crystal; symmetry; method; formation energy from the elements [eV/atom]
orthorhombic Sn2MoO7; Ibam, No. 72; r2SCAN+rVV10; -1.86